RPBE run on diffusion of hafnium in bulk rhodium (remark: the same calculation in r2SCAN missed its lab check) finished: Qd, including any defect formation = 3.28 eV
RPBE run on diffusion of Al along the (11-22)[1-100] symmetric tilt GB in hcp Ru (remark: the same calculation in r2SCAN missed its lab check) finished: activation energy for diffusion along [1-100] (including any defect formation energy) = 3.83 eV, activation energy for diffusion along [11-2-3] (including any defect formation energy) = 3.35 eV, activation energy in the easiest direction minus the bulk value = -1.08 eV, activation energy of the triple product sδD_gb minus that of bulk diffusion (easiest direction) = -1.38 eV